HSE06 run on Cd2Sn2AsP3 (Fmm2) (remark: doubtful: it includes the strain energy of another functional's geometry) finished: mixing energy relative to CdSnAs2 and CdSnP2 in the P-4m2 structure = 2.817 meV atom⁻¹